First-principles data

PBEsol ΔSCF on r2SCAN+rVV10 geometries gives a Si atom (bonded to 2 H and 2 N) of intact adsorbed SiH2(NHtBu)2 on bare Si(100), with buckled dimers (p(2×2)) (coverage 0.42 per nm²) (remark: its lab check passed, but had no case like this; at best metastable, as a reacted form is lower) a Si 2p3/2 binding energy (referenced to the vacuum level of the adsorbate-free surface, calibrated to one measured line) of 106.30 eV and a Si 2p3/2 binding energy shift relative to the substrate peak of 1.96 eV.
RPBE ΔSCF on r2SCAN+rVV10 geometries predicts that a Si atom (in Cl5Si2; bonded to 3 Cl and Si) of reacted Si2Cl6 (split into Cl5Si2 (on Al) and Cl (on Al)) on clean Al(111) (adsorption density 0.91 nm⁻²) (remark: its lab check passed, but had no case like this; other products may be lower; a charge-transfer final state, so the main line may lie higher) has a BE(Si 2p3/2) relative to the Fermi edge with single-line experimental calibration of 102.22 eV.
PBEsol ΔSCF on r2SCAN+rVV10 geometries gives a Si atom (in C4H10O2Si; bonded to 2 O, and to 2 O of the surface) of the adsorbed product of the step O-H* + O-Si(OEt)3* → (O)2Si(OEt)2* + EtOH (earlier: Si(OEt)4 binds at O-H and loses OEt as EtOH) on hydroxylated α-Al2O3 (0001) facet with bridge-bonded OH at a surface concentration of 15.3/nm² (adsorption density 0.73 nm⁻²) (remark: its lab check passed, but had no case like this; the product may have lower forms) a Si 2p3/2 binding energy (referenced to the vacuum level of the adsorbate-free surface, calibrated to one measured line) of 106.24 eV.
HSE06 ΔSCF on r2SCAN+rVV10 geometries predicts that a surface Si atom (bonded to H and 3 N; 0.3 Å below the adsorbate-free surface's top heavy atom) beside intact adsorbed SiHMe3 on bare β-Si3N4(0001) (coverage 0.67 per nm²) (remark: its lab check passed, but had no case like this; the surface is metastable, as it has a lower form; at best metastable, as a reacted form is lower) has a Si 2p3/2 binding energy (referenced to the vacuum level of the adsorbate-free surface, calibrated to one measured line) of 106.95 eV and a Si 2p3/2 binding energy shift relative to the substrate peak of 0.14 eV.
r2SCAN ΔSCF on r2SCAN+rVV10 geometries predicts that a Si atom (bonded to 2 F, and to 2 Si of the surface) of intact adsorbed SiF2 on bare C54-TiSi2(001) (coverage 0.64 per nm²) (remark: its lab check passed, but had no case like this; the thin slab distorts; the surface is metastable, as it has a lower form; a bond of the surface opens) has a BE(Si 2p3/2) relative to the Fermi edge with single-line experimental calibration of 100.74 eV, a Si 2p3/2 binding energy shift relative to the substrate peak of 1.77 eV, a Si 2p3/2 CLS in the initial-state approximation, relative to the substrate peak of 1.33 eV and a final-state term of ΔEB(Si 2p3/2) relative to the substrate peak of 0.44 eV.
PBEsol ΔSCF on r2SCAN+rVV10 geometries gives a Si atom (bonded to N and 3 C) of intact adsorbed SiMe3(NH2) on clean Cu(111) (adsorption density 1.14 nm⁻²) (remark: its lab check passed, but had no case like this; the hole is probably overscreened in this small cell) a BE(Si 2p3/2) relative to the Fermi edge with single-line experimental calibration of 101.05 eV.
HSE06 ΔSCF on r2SCAN+rVV10 geometries gives a surface Si atom (bonded to 3 Ge, and to Ti of the adsorbate; 0.1 Å above the adsorbate-free surface's top heavy atom) beside the adsorbed product of the step Si-H* + Ti(OiPr)4 → Si-Ti(OiPr)3* + iPrOH on hydrogen-passivated Si0.5Ge0.5(100)-2×1 surface (one H on each dimer atom) (adsorption density 0.82 nm⁻²) (remark: its lab check passed, but had no case like this; one random arrangement of the alloy; the product may have lower forms) a Si 2p3/2 binding energy (referenced to the vacuum level of the adsorbate-free surface, calibrated to one measured line) of 103.68 eV and a Si 2p3/2 binding energy shift relative to the substrate peak of -0.32 eV.
HSE06 ΔSCF on r2SCAN+rVV10 geometries gives a Si atom (in SiH3; bonded to 3 H, and to O of the surface) of the adsorbed product of the step O-H* + SiH3(NiPr2) → O-SiH3* + HNiPr2 on (0001) face of SiC (4H polytype) bearing one OH per uppermost Si atom (adsorption density 1.02 nm⁻²) (remark: its lab check passed, but had no case like this; an idealized termination; the product may have lower forms) a Si 2p3/2 binding energy (referenced to the vacuum level of the adsorbate-free surface, calibrated to one measured line) of 106.33 eV and a Si 2p3/2 binding energy shift relative to the substrate peak of 0.87 eV.
PBEsol ΔSCF on r2SCAN+rVV10 geometries gives a Si atom (in a molecule with no bond to the surface; bonded to 2 H and 2 N) of intact adsorbed SiH2(NMe2)2 on α-cristobalite SiO2(101) with 4.9 single silanols per nm² (coverage 0.61 per nm²) (remark: its lab check passed, but had no case like this) a Si 2p3/2 binding energy (referenced to the vacuum level of the adsorbate-free surface, calibrated to one measured line) of 106.74 eV and a Si 2p3/2 binding energy shift relative to the substrate peak of -1.66 eV.
r2SCAN ΔSCF on r2SCAN+rVV10 geometries predicts that a Si atom (in C4H13N2Si; bonded to H and 2 N, and to O of the surface) of the adsorbed product of the step O-H* + SiH(NMe2)3 → O-SiH(NMe2)2* + HNMe2 on ZnO(0001) (wurtzite, hydroxylated, 5.6 bridging OH/nm²) (adsorption density 0.92 nm⁻²) (remark: its lab check passed, but had no case like this; the slab has an unscreened polarization field; the slab's own field lowers the top's lines by roughly 0.2 eV against the substrate's; the product may have lower forms) has a Si 2p3/2 binding energy (referenced to the vacuum level of the adsorbate-free surface, calibrated to one measured line) of 104.64 eV.
HSE06 ΔSCF on r2SCAN+rVV10 geometries predicts that a Si atom (bonded to 3 I, and to O of the surface) of intact adsorbed SiI4 on (-111)-oriented monoclinic HfO2 after surface hydroxylation (2.3 × 10¹⁴ terminal and 2.3 × 10¹⁴ bridging OH groups/cm²) (adsorption density 0.76 nm⁻²) (remark: its lab check passed, but had no case like this; partly dissociated, with a bond stretched by over 18%; at best metastable, as a reacted form is lower) has a Si 2p3/2 binding energy (referenced to the vacuum level of the adsorbate-free surface, calibrated to one measured line) of 107.96 eV.
HSE06 ΔSCF on r2SCAN+rVV10 geometries predicts that a Si atom (in Cl3Si; bonded to 3 Cl, and to Ge of the surface) of the adsorbed product of the step SiCl3* → SiCl2* + Cl* (earlier: Si2Cl6 dissociates at its bond to SiCl3; SiCl3 = trichlorosilyl) on adsorbate-free Ge(100) with buckled Ge-Ge dimers in a p(2×2) arrangement (adsorption density 0.78 nm⁻²) (remark: its lab check passed, but had no case like this; the product may have lower forms) has a Si 2p3/2 binding energy (referenced to the vacuum level of the adsorbate-free surface, calibrated to one measured line) of 107.09 eV.
RPBE ΔSCF on r2SCAN+rVV10 geometries predicts that a surface Si atom (bonded to 4 Ni and Si, and to N of the adsorbate; 0.1 Å above the adsorbate-free surface's top heavy atom; one of 2 alike) beside intact adsorbed Zr(NMe2)4 on clean NiSi(010) (Pnma setting, b the shortest axis) (adsorption density 0.44 nm⁻²) (remark: its lab check passed, but had no case like this; the thin slab distorts; the surface is metastable, as it has a lower form; partly dissociated, with a bond stretched by over 18%) has a BE(Si 2p3/2) relative to the Fermi edge with single-line experimental calibration of 99.73 eV and a Si 2p3/2 binding energy shift relative to the substrate peak of 0.06 eV.
HSE06 ΔSCF on r2SCAN+rVV10 geometries gives a Si atom (bonded to 2 H and 2 Cl, and to 2 O of the surface) of intact adsorbed SiH2Cl2 on hydroxylated monoclinic ZrO2(-111), with 4.5 bridging OH per nm² (coverage 0.75 per nm²) (remark: its lab check passed, but had no case like this; at best metastable, as a reacted form is lower; a bond of the surface opens) a Si 2p3/2 binding energy (referenced to the vacuum level of the adsorbate-free surface, calibrated to one measured line) of 106.37 eV.
PBEsol ΔSCF on r2SCAN+rVV10 geometries predicts that a Si atom (in C3H9Si; bonded to 3 C, and to F of the surface) of reacted SiMe3Cl (split into C3H9Si (on F) and Cl (on Ga)) on β-Ga2O3(010) fluorinated with 2.9 terminal F and 8.7 bridging F per nm² (adsorption density 0.73 nm⁻²) (remark: its lab check passed, but had no case like this; the surface is metastable, as it has a lower form; other products may be lower) has a Si 2p3/2 binding energy (referenced to the vacuum level of the adsorbate-free surface, calibrated to one measured line) of 107.40 eV.
PBEsol ΔSCF on r2SCAN+rVV10 geometries gives a Si atom (in Cl4Si2; bonded to 2 Cl and Si, and to N of the surface; one of 2 alike) of reacted Si2Cl6 (split into Cl4Si2 (on Ga and N) and 2 × Cl (on Ga)) on clean GaN(10-10) surface (adsorption density 1.01 nm⁻²) (remark: its lab check passed, but had no case like this; other products may be lower) a Si 2p3/2 binding energy (referenced to the vacuum level of the adsorbate-free surface, calibrated to one measured line) of 107.39 eV.
r2SCAN ΔSCF on r2SCAN+rVV10 geometries gives a Si atom (in C6H14NSi; bonded to N, and to 4 Ta of the surface) of reacted SiH3(NiPr2) (split into C6H14NSi (on Ta) and 3 × H (on Ta)) on clean Ta(110) (adsorption density 0.81 nm⁻²) (remark: its lab check passed, but had no case like this; other products may be lower) a BE(Si 2p3/2) relative to the Fermi edge with single-line experimental calibration of 98.48 eV.
RPBE ΔSCF on r2SCAN+rVV10 geometries predicts that a Si atom (in Cl3Si; bonded to 3 Cl, and to N of the surface) of the adsorbed product of the step N-H* + SiCl4 → N-SiCl3* + HCl on NH/TiN(111) (1 ML, bulk-continuation N sites) (adsorption density 1.08 nm⁻²) (remark: its lab check passed, but had no case like this; an idealized termination; the product may have lower forms) has a BE(Si 2p3/2) relative to the Fermi edge with single-line experimental calibration of 102.67 eV.
PBEsol ΔSCF on r2SCAN+rVV10 geometries predicts that a Si atom (bonded to N and 3 C; one of 2 alike) of intact adsorbed SiMe3(NHSiMe3) on clean GaAs(110) surface (adsorption density 0.74 nm⁻²) (remark: its lab check passed, but had no case like this) has a Si 2p3/2 binding energy (referenced to the vacuum level of the adsorbate-free surface, calibrated to one measured line) of 106.11 eV.
HSE06 ΔSCF on r2SCAN+rVV10 geometries gives a surface Si atom (bonded to 3 O, and to O of the adsorbate; 1.9 Å below the adsorbate-free surface's top heavy atom) beside reacted CF3COOH (inserted into a surface Si-N bond) on amorphous Si2N2O with surface densities of 1.7 NH2, 3.4 OH and 3.4 NH per nm² (adsorption density 0.85 nm⁻²) (remark: its lab check passed, but had no case like this; one small patch, and a learned potential made the glass; the surface is metastable, as it has a lower form; other products may be lower) a Si 2p3/2 binding energy (referenced to the vacuum level of the adsorbate-free surface, calibrated to one measured line) of 107.56 eV and a Si 2p3/2 binding energy shift relative to the substrate peak of 0.86 eV.
HSE06 ΔSCF on r2SCAN+rVV10 geometries gives a Si atom (bonded to 4 O, and to O of the surface) of intact adsorbed Si(OEt)4 on clean MgO(100) surface (adsorption density 0.71 nm⁻²) (remark: its lab check passed, but had no case like this) a Si 2p3/2 binding energy (referenced to the vacuum level of the adsorbate-free surface, calibrated to one measured line) of 107.12 eV.
RPBE ΔSCF on r2SCAN+rVV10 geometries predicts that a Si atom (in ClH2Si; bonded to 2 H and Cl, and to Au of the surface) of the adsorbed product of the step SiH2Cl2 → SiH2Cl* + Cl* on clean Au(111) (adsorption density 0.86 nm⁻²) (remark: its lab check passed, but had no case like this; the real surface's full reconstruction is left out; the product may have lower forms) has a BE(Si 2p3/2) relative to the Fermi edge with single-line experimental calibration of 100.07 eV.
RPBE ΔSCF on r2SCAN+rVV10 geometries predicts that a surface Si atom (bonded to 3 Co and Si, and to O of the adsorbate; 0.6 Å above the adsorbate-free surface's top heavy atom) beside intact adsorbed RuO4 on bare CoSi2(111), ending in a Si-Co-Si trilayer (coverage 0.91 per nm²) (remark: its lab check passed, but had no case like this; partly dissociated, with a bond stretched by over 18%; may be in another magnetic state; at best metastable, as a reacted form is lower; a bond of the surface opens) has a BE(Si 2p3/2) relative to the Fermi edge with single-line experimental calibration of 99.13 eV and a Si 2p3/2 binding energy shift relative to the substrate peak of -0.37 eV.